Q: What does RPBE against the same mixture give for Zr2Ni3Si (P63/mmc) (compare: mixture)?
A: The E_RPBE(compound) − E_RPBE(competing-phase mixture) is 57 meV per atom.

Q: What does RPBE against the same mixture give for intermetallic LaZn₂Ga₂ (I4/mmm) (compare: mixture)?
A: The E_RPBE(compound) − E_RPBE(competing-phase mixture) is -19 meV per atom.

Task: estimate the RPBE against the same mixture result for Au₄BrCl₃ (Pmm2) (compare: mixture).
Answer: E_RPBE(compound) − E_RPBE(competing-phase mixture) -5 meV per atom

Q: What does RPBE against the same mixture give for tetragonal Na₂ZnSnS₄ (compare: mixture)?
A: The E_RPBE(compound) − E_RPBE(competing-phase mixture) is -24 meV per atom.

Q: What does RPBE against the same mixture give for Ta₅WTe₂ (tantalum tungsten telluride) (P4mm) (compare: mixture)?
A: The E_RPBE(compound) − E_RPBE(competing-phase mixture) is 39 meV per atom.

Task: estimate the RPBE against the same mixture result for ZnPdF₆ (zinc palladium fluoride) (R3̄) (compare: mixture).
Answer: E_RPBE(compound) − E_RPBE(competing-phase mixture) -66 meV per atom

Q: What does RPBE against the same mixture give for LaRu₃B₂ (lanthanum ruthenium boride) (P6/mmm) (compare: mixture)?
A: The E_RPBE(compound) − E_RPBE(competing-phase mixture) is 42 meV per atom.

Task: estimate the RPBE against the same mixture result for CaNb2N2 (R-3m) (compare: mixture).
Answer: E_RPBE(compound) − E_RPBE(competing-phase mixture) 83 meV per atom

Task: estimate the RPBE against the same mixture relaxed again result for Li₃DyS₃ (lithium dysprosium sulfide) (P3̄1m) (compare: mixture).
Answer: E_RPBE(compound) − E_RPBE(competing-phase mixture) 27 meV per atom

Q: What does RPBE against the same mixture give for AlB2-type TaB2 (P6/mmm) (compare: mixture)?
A: The E_RPBE(compound) − E_RPBE(competing-phase mixture) is 57 meV per atom.

Q: What does RPBE against the same mixture give for La₂O₂I (P4/nmm) (compare: mixture)?
A: The E_RPBE(compound) − E_RPBE(competing-phase mixture) is -30 meV per atom.

Task: estimate the RPBE against the same mixture result for ZnBe₅N₄ (zinc beryllium nitride) (P3m1) (compare: mixture).
Answer: E_RPBE(compound) − E_RPBE(competing-phase mixture) 54 meV per atom

Q: What does RPBE against the same mixture give for BeAl₂C₂ (beryllium aluminum carbide) (Pnma) (compare: mixture)?
A: The E_RPBE(compound) − E_RPBE(competing-phase mixture) is 31 meV per atom.

Q: What does RPBE against the same mixture give for YTaN₂ (yttrium tantalum nitride) (P6₃/mmc) (compare: mixture)?
A: The E_RPBE(compound) − E_RPBE(competing-phase mixture) is 20 meV per atom.

Q: What does RPBE against the same mixture give for SrCa₂WO₆ (strontium calcium tungsten oxide) (R3) (compare: mixture)?
A: The E_RPBE(compound) − E_RPBE(competing-phase mixture) is 37 meV per atom.

Task: estimate the RPBE against the same mixture result for ZrTa₂B₆ (zirconium tantalum boride) (P6₃/mmc) (compare: mixture).
Answer: E_RPBE(compound) − E_RPBE(competing-phase mixture) 28 meV per atom

Q: What does RPBE against the same mixture give for NaBa₂CuO₄ (sodium barium copper oxide) (I4/mmm) (compare: mixture)?
A: The E_RPBE(compound) − E_RPBE(competing-phase mixture) is -24 meV per atom.

Task: estimate the RPBE against the same mixture result for FrLiMgI₄ (francium lithium magnesium iodide) (I222) (compare: mixture).
Answer: E_RPBE(compound) − E_RPBE(competing-phase mixture) -36 meV per atom

Q: What does RPBE against the same mixture give for Be₆B₂O₉ (P2₁) (compare: mixture)?
A: The E_RPBE(compound) − E_RPBE(competing-phase mixture) is 59 meV per atom.

Q: What does RPBE against the same mixture give for K₃Na₂Lu₇O₁₃ (potassium sodium lutetium oxide) (Pmn2₁) (compare: mixture)?
A: The E_RPBE(compound) − E_RPBE(competing-phase mixture) is 27 meV per atom.

Task: estimate the RPBE against the same mixture result for WMoO₆ (tungsten molybdenum oxide) (Pmc2₁) (compare: mixture).
Answer: E_RPBE(compound) − E_RPBE(competing-phase mixture) 42 meV per atom

Q: What does RPBE against the same mixture give for Na₃ThCl₇ (sodium thorium chloride) (P6₃mc) (compare: mixture)?
A: The E_RPBE(compound) − E_RPBE(competing-phase mixture) is 20 meV per atom.

Task: estimate the RPBE against the same mixture result for Mg5Ir2Pt (I41/amd) (compare: mixture).
Answer: E_RPBE(compound) − E_RPBE(competing-phase mixture) 49 meV per atom

Q: What does RPBE against the same mixture give for InAlN2 (I-42d) (compare: mixture)?
A: The E_RPBE(compound) − E_RPBE(competing-phase mixture) is 40 meV per atom.